Simulation summary

We ran DFT-LDA on Rh substituting for Zn in zinc-blende ZnS (space group F-43m) (6.25% Rh) and found that its total spin magnetic moment of the cell is 3 Bohr magnetons and its highest spin magnetic moment among all atomic sites is 1.729 Bohr magnetons.
When substitutional Se on the Cl site in monoclinic Cl2MgO8 (space group P21/c, no. 14) (site fraction 1/8) is calculated with DFT-LDA, the total spin magnetic moment of the cell is 1 Bohr magnetons and the highest spin magnetic moment among all atomic sites is 0.581 Bohr magnetons.
We ran mBEEF on substitutional W on the Si site in CdI2-type S2Si (space group P-3m1, no. 164) (site fraction 1/24) and found that its total spin magnetic moment of the cell is 2.005 Bohr magnetons and its highest spin magnetic moment among all atomic sites is 1.327 Bohr magnetons.
We ran hybrid DFT (HSE06) on a neutral P monovacancy (site 3 of 4) in triclinic Ga6InP7 (space group P1, no. 1) (28 atoms/cell) (remark: doubtful) and found that its total spin magnetic moment of the cell is 0.500 Bohr magnetons and its highest spin magnetic moment among all atomic sites is 0.066 Bohr magnetons.
We ran DFT (r2SCAN) on a neutral Ca antisite on the Sb site in monoclinic Ca2MnO6Sb (space group C2/m, no. 12) (40 atoms/cell) (remark: not the ground state) and found that its total spin magnetic moment of the cell is 13 Bohr magnetons and its highest spin magnetic moment among all atomic sites is 2.925 Bohr magnetons.
When P substituting for S in CsAu3S2 (space group P-3m1) (1 in 12) is calculated with DFT (r2SCAN), the total spin magnetic moment of the cell is 1 Bohr magnetons and the highest spin magnetic moment among all atomic sites is 0.293 Bohr magnetons.
We ran mTASK on Ge substituting for O (next to 1 Mg and 2 Mo) in wolframite-type MgMoO4 (space group P2/c) (1 in 16) and found that its total spin magnetic moment of the cell is 0.001 Bohr magnetons and its highest spin magnetic moment among all atomic sites is 0.898 Bohr magnetons.
We ran DFT (PBEsol) on Ti substituting for Sc (4-fold site) in CaMgSc4O8 (space group R3m) (1 in 16) and found that its total spin magnetic moment of the cell is 0.977 Bohr magnetons and its highest spin magnetic moment among all atomic sites is 0.486 Bohr magnetons.
When substitutional Se on the N site (site 3 of 3) in monoclinic C3N6Y2 (space group C2/m, no. 12) (site fraction 1/18) is calculated with DFT (PBEsol), the total spin magnetic moment of the cell is 1 Bohr magnetons and the highest spin magnetic moment among all atomic sites is 0.117 Bohr magnetons.
We ran DFT (r2SCAN) on substitutional Na on the Zr site (8-fold site) in tetragonal GeO8Zr3 (space group I-42m, no. 121) (site fraction 1/6) and found that its total spin magnetic moment of the cell is 3 Bohr magnetons and its highest spin magnetic moment among all atomic sites is 0.596 Bohr magnetons.
We ran r²SCAN+D4 on a neutral In monovacancy (site 3 of 6) in monoclinic AlAs2In6Sb5 (space group Cm, no. 8) (42 atoms/cell) (remark: doubtful) and found that its total spin magnetic moment of the cell is 0.488 Bohr magnetons and its highest spin magnetic moment among all atomic sites is 0.051 Bohr magnetons.
When substitutional Ga on the Ni site in monoclinic La2NiO6Pt (space group C2/m, no. 12) (site fraction 1/4) is calculated with DFT (PBEsol) (remark: not the ground state), the total spin magnetic moment of the cell is 5 Bohr magnetons and the highest spin magnetic moment among all atomic sites is 1.300 Bohr magnetons.